In₃GaPAs₃ (space group P3m1), Si on the As site (next to 3 Ga and 1 In), site fraction 1/12
functional: MS0
remark: doubtful: it includes the strain energy of another functional's geometry
ΔE_sub: 1.54 eV

MgTa2O6 (space group P42/mnm), Ge substituting for Ta, 1 in 8
functional: LDA
remark: doubtful: it includes the strain energy of another functional's geometry
ΔE_sub: 6.35 eV